Compound; Symmetry; System; Functional; Remark; Ionization potential [eV]
In2GaAs3; Cmc21; (100) surface, 4.1 Å film; r2SCAN; -; 5.6
CoTeBr; #12; free-standing 2D crystal, N = 5 layers; LDA; -; 5.1
YSeO3F(010) slab; #11; 10.5 Å thick; PBEsol; -; 6.7
Sr2OTe(110) slab; #63; 4.1 Å thick; HISS+SOC; -; 4.5
SrAuAs; I41md; (110) surface, 4.6 Å film; HSE03; -; 3.7
Ge9C(11-20) slab; #160; 3.9 Å thick; r2SCAN; -; 4.9
CdAs2(001) slab; #14; 4.1 Å thick; HSE06; -; 5.4
ordered MgS0.2Se0.8(010) slab; #71; 10.8 Å thick; HLE17; -; 6.5
Al2BP2As(11-20) slab; #156; 9.2 Å thick; HSE06; -; 5.6
In3AsS3(010) slab; #8; 4.0 Å thick; r2SCAN+rVV10; -; 6.0
RuInO4; -; (001) slab, thickness ≈ 8 Å, indices referred to the ordered cell; r2SCAN; "not the ground state; doubtful"; 5.9
CdGaNO(100) slab; #29; 11.6 Å thick; PBEsol; -; 5.5